Relaxed structures from a DFT study of the gas-phase ligand exchange Cu(dmap)2 + SiH3N(CH3)2 → Cu(N(CH3)2)(dmap) + SiH3OCH(CH2N(CH3)2)(CH3); dmap: 1-dimethylamino-2-propoxide

They can include metastable forms and fragments. Learned potentials proposed many of the starting structures.

An intermediate (12 C, 1 Cu, 33 H, 3 N, 2 O and 1 Si atoms, doublet), relaxed in ωB97X-D3(BJ):
52
pbc="F F F"
Cu -0.068 -0.228 -0.192
C -0.948 1.386 -3.853
H -0.363 2.019 -4.542
H -1.785 1.981 -3.452
H -1.373 0.547 -4.423
C -0.093 0.848 -2.707
H 0.753 0.282 -3.166
O -0.851 0.026 -1.878
C 0.512 2.01 -1.901
H -0.316 2.646 -1.552
H 1.184 2.637 -2.52
N 1.215 1.501 -0.711
C 2.543 0.981 -1.047
H 2.958 0.448 -0.179
H 2.47 0.282 -1.887
H 3.233 1.799 -1.333
C 1.348 2.501 0.344
H 0.363 2.914 0.598
H 1.768 2.023 1.241
H 2.006 3.337 0.037
C 0.498 -0.065 3.942
H 1.078 0.861 3.799
H 1.2 -0.87 4.201
H -0.196 0.078 4.786
C -0.247 -0.419 2.659
H -0.787 -1.371 2.832
O 0.656 -0.581 1.59
C -1.262 0.67 2.295
H -0.741 1.639 2.289
H -2.065 0.725 3.058
N -1.814 0.458 0.951
C -2.797 -0.628 0.917
H -2.385 -1.529 1.386
H -3.723 -0.348 1.456
H -3.042 -0.856 -0.13
C -2.417 1.666 0.391
H -3.325 1.964 0.95
H -1.698 2.494 0.428
H -2.67 1.475 -0.661
C -0.548 -3.051 -0.494
H -0.234 -4.109 -0.563
H -1.174 -2.944 0.402
H -1.15 -2.792 -1.379
N 0.617 -2.162 -0.41
C 1.476 -2.392 -1.574
H 0.958 -2.051 -2.485
H 2.417 -1.837 -1.467
H 1.728 -3.462 -1.677
Si 1.494 -2.35 1.179
H 0.738 -2.828 2.378
H 2.782 -1.606 1.268
H 2.079 -3.718 0.805

The reactants' complex (12 C, 1 Cu, 33 H, 3 N, 2 O and 1 Si atoms, doublet), relaxed in ωB97X-D3(BJ):
52
pbc="F F F"
Cu -0.056 -0.001 -0.04
C -1.681 0.709 -3.745
H -1.35 0.438 -4.762
H -1.582 1.8 -3.619
H -2.746 0.453 -3.644
C -0.874 -0.017 -2.668
H -0.983 -1.112 -2.863
O -1.332 0.315 -1.398
C 0.619 0.327 -2.797
H 0.721 1.422 -2.764
H 1.051 -0.028 -3.754
N 1.36 -0.221 -1.648
C 1.622 -1.654 -1.794
H 2.042 -2.038 -0.854
H 0.691 -2.189 -2.015
H 2.34 -1.847 -2.615
C 2.621 0.474 -1.39
H 2.44 1.551 -1.288
H 3.039 0.106 -0.444
H 3.346 0.315 -2.212
C 1.658 -1.497 3.414
H 1.326 -0.652 4.036
H 2.74 -1.39 3.245
H 1.483 -2.433 3.97
C 0.929 -1.496 2.07
H 1.263 -2.408 1.521
O 1.221 -0.352 1.33
C -0.589 -1.61 2.273
H -0.909 -0.775 2.917
H -0.877 -2.558 2.77
N -1.278 -1.459 0.98
C -1.199 -2.673 0.165
H -0.157 -2.996 0.06
H -1.778 -3.5 0.621
H -1.607 -2.457 -0.832
C -2.683 -1.074 1.118
H -3.285 -1.899 1.547
H -2.77 -0.202 1.777
H -3.07 -0.802 0.126
C -1.52 2.255 1.299
H -2.256 1.986 0.526
H -1.652 1.589 2.164
H -1.714 3.292 1.634
N -0.167 2.104 0.757
C 0.031 3.056 -0.34
H -0.156 4.098 -0.016
H 1.063 2.998 -0.713
H -0.654 2.802 -1.163
Si 1.089 2.195 1.997
H 2.431 1.935 1.443
H 0.703 1.471 3.223
H 1.1 3.647 2.398

An intermediate (12 C, 1 Cu, 33 H, 3 N, 2 O and 1 Si atoms, doublet), relaxed in ωB97X-D3(BJ):
52
pbc="F F F"
Cu -0.052 -0.264 -0.14
C -0.892 0.509 -4.075
H -0.314 1.01 -4.87
H -1.764 1.135 -3.824
H -1.265 -0.449 -4.464
C -0.048 0.261 -2.825
H 0.834 -0.346 -3.14
O -0.793 -0.406 -1.858
C 0.484 1.594 -2.268
H -0.38 2.248 -2.075
H 1.146 2.11 -2.992
N 1.175 1.376 -0.986
C 2.534 0.866 -1.183
H 2.949 0.545 -0.217
H 2.518 0.007 -1.862
H 3.193 1.643 -1.62
C 1.232 2.576 -0.156
H 0.222 2.981 -0.01
H 1.648 2.313 0.827
H 1.859 3.365 -0.617
C 0.354 0.752 3.892
H 0.895 1.663 3.589
H 1.082 0.051 4.325
H -0.38 1.017 4.67
C -0.321 0.117 2.68
H -0.825 -0.81 3.02
O 0.631 -0.2 1.692
C -1.368 1.061 2.08
H -0.888 2.034 1.894
H -2.2 1.227 2.793
N -1.861 0.56 0.79
C -2.801 -0.553 0.946
H -2.376 -1.323 1.6
H -3.757 -0.21 1.388
H -2.995 -0.997 -0.041
C -2.486 1.603 -0.021
H -3.425 1.968 0.439
H -1.8 2.452 -0.131
H -2.692 1.193 -1.019
C 1.618 -2.591 -1.01
H 1.102 -2.48 -1.977
H 2.529 -1.978 -1.017
H 1.924 -3.645 -0.879
N 0.727 -2.162 0.07
C -0.392 -3.107 0.17
H -0.027 -4.138 0.332
H -1.04 -2.842 1.016
H -0.99 -3.075 -0.756
Si 1.579 -1.961 1.67
H 2.819 -1.136 1.612
H 2.252 -3.338 1.598
H 0.826 -2.225 2.936
